Calculated properties

Task: estimate the r2SCAN meta-GGA result for the (21-30) facet of hexagonal antiperovskite Ba3BiN (remark: perhaps lowered by a distortion).
Answer: surface energy per unit area 0.54 J m-2

Task: estimate the Boltzmann equation in PET-MAD, on a structure that the potential relaxed and DFT didn't result for SiO2 (I-42d) (temperature: 600).
Answer: κC/(κP + κC) at 600 K (phonon BTE, ML potential) 12.00 %, fraction of the scattering of heat-carrying phonons arising from four-phonon (4ph) processes at 600 K in a Boltzmann transport calculation with a machine learning interatomic potential (MLIP) 32.0 %, phonon mean-free-path at a normalised accumulated thermal conductivity of 0.5 at 600 K (Peierls–Boltzmann equation, ML interatomic potential) 5.0 nm, a-axis lattice thermal conductivity at 600 K (BTE, machine-learned potential) 6.87 W/(m·K), κL along b at 600 K (BTE, MLIP) 6.87 W/(m·K) and lattice thermal conductivity κL in the c direction at 600 K from the phonon BTE with a machine learning interatomic potential 5.54 W/(m·K)

Q: What does r2SCAN meta-GGA give for PdCu3Be4 (I4/mmm)?
A: The principal plasma energy ratio ħω_p,mid/ħω_p,max is 1, the solar absorptance αs (flat surface) is 13 %, the daylight transmittance at a film thickness of 10 nm is 52 %, the Q_LSP (−ε′/ε″) at 800 nm is 5.32, the reflectivity R(λ = 800 nm) is 94 % and the 800 nm reflectivity contrast between light polarizations is 1 points.

Q: What does r2SCAN meta-GGA give for Hg3Cd3In (I4mm)?
A: The volume per atom is 23.7 Å^3/atom.

Q: What does r2SCAN meta-GGA give for the (010) facet of Zn7CrSn4N12 (Pmn21, #31) (non-spin-polarized)?
A: The surface energy per unit area is 0.95 J m-2.

Task: estimate the HSE06 hybrid DFT result for Li2Mg3Be12SiN12 (P-31m, #162).
Answer: calculated bandgap 5.17 eV

Task: estimate the Boltzmann equation in r²SCAN+rVV10 result for Cs2NaInSb2 (Ibam, #72) (temperature: 300).
Answer: average κ_lat (r2SCAN+vdW, 300 K) 1.19 W/(m·K), 300 K lattice thermal conductivity (LTC) in the lowest-κ direction from r2SCAN Boltzmann transport calculations 0.61 W/(m·K), ratio of κL in the most conductive direction to that in the least conductive at room temperature (Boltzmann transport, r²SCAN) 2.79, mean relative phonon linewidth at room temperature (BTE, r2SCAN) 2.00 % and fractional contribution of intermode tunnelling to κph at room temperature from the phonon Boltzmann equation in r2SCAN 5.00 %

Q: What does r2SCAN meta-GGA give for Li2AuTaTe4 (Pma2, #28)?
A: The bulk modulus is 12 GPa.

Q: What does isotropic Eliashberg theory in r²SCAN give for PdAu3Be4 (Im-3m, #229)?
A: The isotropic Eliashberg Tc is 2.9 K.

Q: What does r²SCAN+rVV10 give for LiMgTiWO6 (R3)?
A: The current spin polarisation (positive for majority spin) is 100 %, the Fermi velocity (RMS average) is 2.51 10⁵ m/s, the smallest principal plasma frequency is 1.78 eV, the ρλ product is 32.7 10⁻¹⁶ Ω m², the resistivity times electron mean free path along the axis where the product is smallest is 24.9 10⁻¹⁶ Ω m² and the resistivity scaling figure of merit ρ0 × λ (worst axis) is 38.8 10⁻¹⁶ Ω m².

Q: What does Boltzmann equation in r²SCAN give for CrIrTeO6 (P42nm) (temperature: 300)?
A: The mean relative phonon linewidth at room temperature (BTE, r2SCAN) is 0.87 % and the fractional contribution of intermode tunnelling to κph at room temperature from the phonon Boltzmann equation in r2SCAN is 1.68 %.

Q: What does r2SCAN meta-GGA give for trimagnesium dinitride (Mg3N2) (P63/mmc, #194)?
A: The bulk modulus is 117 GPa.

Task: estimate the r2SCAN meta-GGA result for hR24-tungsten triboride.
Answer: rigidity modulus 254 GPa and Young's modulus of elasticity 595 GPa

Task: estimate the r2SCAN meta-GGA result for Cu9Al3Ge (P63/m, #176).
Answer: spectral width of the hyperbolic region 0.00 eV, chroma C* 4, lightness L* 78, CIELAB a* 4, b* color value (+ yellow, − blue) 0.0 and smallest eigenvalue of the plasma frequency tensor 5.58 eV

Task: estimate the r²SCAN+rVV10 result for RbSr10SnSb9 (Iba2, #45).
Answer: density ρ 4.99 g/cm3, energy relative to the most stable decomposition products 1 meV per atom and energy of cohesion 3.46 eV per atom

Q: What does r²SCAN+rVV10 give for the (11-2) facet of LiGe2Br5 (Cm, #8)?
A: The surface energy per unit area is 0.20 J m-2.

Q: What does r²SCAN+rVV10 give for Ti3Os3SiP2 (P-62m, #189)?
A: The E_form is -0.94 eV per atom.

Q: What does DFT (PBEsol) give for Y4PtAu3Sn4 (P-43m, #215)?
A: The rigidity modulus is 41 GPa and the Young's modulus of elasticity is 108 GPa.

Task: estimate the r2SCAN meta-GGA result for AgZn3 (Pm-3m, #221).
Answer: rigidity modulus 27 GPa and Young's modulus of elasticity 75 GPa

Q: What does HSE06 hybrid DFT give for Mg2CdZn2S5 (I-4m2, #119)?
A: The calculated direct band gap is 3.36 eV, the calculated Eg^SOC is 3.33 eV, the density ρ is 3.40 g/cm3 and the energy relative to the most stable decomposition products is 20 meV per atom.

Q: What does r2SCAN meta-GGA give for bismuth pyrotitanate (Bi2Ti2O7) (Ima2, #46)?
A: The r2SCAN electronic dielectric constant is 6.47.

Task: estimate the DFT (PBEsol) result for Tb3Al (Pm-3m, #221).
Answer: bulk modulus 54 GPa

Q: What does r2SCAN meta-GGA give for Y5CN4 (I4/mmm, #139)?
A: The rigidity modulus is 108 GPa and the Young's modulus of elasticity is 264 GPa.

Task: estimate the r2SCAN meta-GGA result for the (112) facet of Mg5Ag2Sb4 (I-42m, #121).
Answer: surface energy per unit area 0.43 J m-2

Task: estimate the r²SCAN+U result for copper(II) metavanadate (CuV2O6) (P-1, #2) (remark: the magnetic order is undecided).
Answer: net spin moment 0.11 Bohr magnetons per atom

Task: estimate the r2SCAN meta-GGA result for RuVO4 (Pc, #7).
Answer: density ρ 5.95 g/cm3, energy of cohesion 5.65 eV per atom and density of states at the Fermi level 0.126 per eV per atom

Task: estimate the r²SCAN+rVV10 result for the (100) surface of HgTe3 (Im-3m).
Answer: work function φ 4.20 eV

Task: estimate the r²SCAN+D4 result for TiSe5 (Fmm2, #42).
Answer: solar absorptance αs (flat surface) 52 %, Q_LSP (−ε′/ε″) at 633 nm 0.15, reflectivity R(λ = 633 nm) 50 % and 633 nm reflectivity contrast between light polarizations 36 points

Q: What does r2SCAN meta-GGA give for Cs2AlTiO3N (R3, #146)?
A: The E_form is -2.35 eV per atom.

Q: What does HSE06 hybrid DFT give for BiTa7O19 (P-6c2, #188)?
A: The calculated bandgap is 4.45 eV.

Task: estimate the HSE06 hybrid DFT result for Al6Sb4Te3 (Cc, #9).
Answer: calculated direct band gap 1.94 eV

Q: What does r2SCAN meta-GGA give for BaSr4Au (C2/c, #15)?
A: The density ρ is 3.71 g/cm3.